Computed values

OH-covered m-HfO2(-111) (terminal hydroxyls: 2.3 nm⁻², bridging hydroxyls: 2.3 nm⁻²), reaction Ru(tmm)(CO)3 → Ru(tmm)(CO)2* + CO (Ru(tmm)(CO)3 = tricarbonyl(trimethylenemethane)ruthenium) at a full inhibitor layer of (dimethylamino)trimethylsilane (bound by SiMe3(NMe2) + H* → SiC3H9* + C2H7N; 3.1 per nm²), 1.31 nm² cell, gas at 10 Pa by transition-state theory on HSE06-D3(BJ)//r²SCAN+rVV10 (remark: not checked against measurements; from a constrained structure, not a true saddle; with estimated vibrations) -> Arrhenius activation energy of the reaction from the adsorbed state (250 °C) 4.80 eV, log10 of the rate constant of the reaction from the adsorbed state in s⁻¹ (250 °C) -33.4, log10 of the reaction probability per collision (250 °C) -47.6
bare (100) face of TiN, Mo(CO)6 adsorbed on a full inhibitor layer of benzaldehyde (bound by benzaldehyde → benzaldehyde*; 2.2 per nm²), less one molecule per cell,, 1.78 nm² cell by transition-state theory on optB88-vdW//r²SCAN+rVV10 (remark: not checked against measurements; its electronic state is in doubt; with estimated vibrations) -> Arrhenius activation energy of molecular desorption (250 °C) 1.07 eV, log10 of the rate constant of molecular desorption in s⁻¹ (150 °C) 6.1, log10 of the rate constant of molecular desorption in s⁻¹ (250 °C) 8.5, log10 of the rate constant of molecular desorption in s⁻¹ (350 °C) 10.2